Task: estimate the r2SCAN meta-GGA result for C2 Mo3 N2 Nb1 (No. 6) ((010)-plane biaxial strain: -0.8%).
Answer: cell parameter a 4.990 Å, lattice parameter b 2.925 Å, c 5.677 Å, ρ 8.673 g/cm³, average nearest-neighbour interatomic distance 2.176 Å and shortest bond length from Nb to its first coordination sphere 2.195 Å

Task: estimate the MS2 result for a 2D sheet of Si1 Ta2 Te2.
Answer: workfunction 4.59 eV